Simulation summary

| Formula | System | Functional | Remark | Saturated surface coverage, with filling stopped when sites run out or the energy gain per further molecule is more than 0.5 eV below that of the first [molecules per nm²] |
|---|---|---|---|---|
| amorphous SiO₂ film surface with an areal OH density of 4.1/nm² | inhibitor layer of hexafluoroacetylacetone (enol) (bound by Hhfac + OH* → C5HO2F6* + H2O), 1.45 nm² supercell | ωB97M-V//r2SCAN+rVV10 | r2SCAN+rVV10 missed its lab check on layers' densities and losses; one patch of a glass that a learned potential made; the full layer is unfavourable at 200 °C and 100 Pa; the slab has a lower form; this layer may not form | 2.8 |